dimerized Si0.5Ge0.5(100)-(2×1) with all dimer atoms singly capped by hydrogen, etch step (*Ge)(*Si)(*SiH)GeH + H2O2(g) → (*Ge)(*SiH)GeH(OH) + *Si(OH) (H2O2 breaking the Ge-Si back bond), at the reacting Ge, whose initial neighbours H, Si, Si and Ge sit at 1.54, 2.40, 2.46 and 2.44 Å, with cleavage of the 2.40 Å bond, lateral cell area 1.22 nm² by r2SCAN+rVV10 (remark: one random arrangement of the alloy) => shift in the out-of-plane dipole per cell relative to the pre-step surface (positive toward vacuum, after reaction and loss of any volatile product) 0.17 e Å